Simulation summary

* KBa3Nb4O12 (space group P4/mmm), C substituting for O (site 3 of 3), 1 in 24: PBEsol (remark: doubtful) substitutional energy 6.3 eV
* Ta7Ni6 (space group R-3m): PBEsol (remark: without LO-TO splitting) highest-frequency Γ mode without LO–TO splitting 340 cm⁻¹
* stibnite antimony trisulfide (space group Pnma), chromium substituting for antimony (3-fold site), 1 in 16: HSE06 theoretical largest Eg near the Fermi energy 1.617 eV, theoretical occupied-unoccupied gap 1.617 eV, net spin magnetic moment per cell 3 μB, maximum local spin moment 3.081 μB; vs expt.: undoped Sb2S3 (Pnma): band gap = 1.78 eV (direct)
* barium tin telluride (BaSn2Te3) (space group P-1), (0 1 0) surface plane, 7.0 Å film: HSE12s (remark: doubtful: it includes the strain energy of another functional's geometry) E_surf 0.4 J/m2